hybrid DFT (HSE06) gives Fr2ZnF5 [P4/mmm] a formation energy of -2.22 eV atom⁻¹.
SG4 predicts that tetragonal Ti2Rh [I4/mmm] (biaxially strained by -3.6% in the (001) plane) (remark: without LO-TO splitting) has a highest-frequency Γ mode without LO–TO splitting of 353 1/cm.
DFT-PBEsol predicts that monoclinic Sr2Zr3O8 [C2/m] has a calculated band gap Eg of 3.86 eV.
DFT-PBEsol predicts that monoclinic Fr2K2Br3Cl [Pm] has a mean atomic volume of 40.5 A^3/atom.
GFN1-xTB (tight binding) predicts that orthorhombic ordered Ge0.75Si0.25 [Pmma] (biaxially strained by +1.5% in the (010) plane) (remark: without LO-TO splitting) has a highest-frequency Γ mode without LO–TO splitting of 314 1/cm.
DFT (r2SCAN) gives rhombohedral Zr2Ir3Al2 [R-3m] (at the lattice parameters of Zr2Ir3In2) a density of states N(E) averaged over approximately EF ± 0.2 eV of 0.314 states/eV per atom.
DFT (LDA) predicts that tetragonal CoNiZn2 [P4/mmm] has a lowest optical phonon frequency at Γ (imaginary shown as negative) of 82.85 1/cm.
rVV10+SOC predicts that V2SSeTe2 [P3m1] has a magnetic moment per atom of 0.36 Bohr magnetons per atom.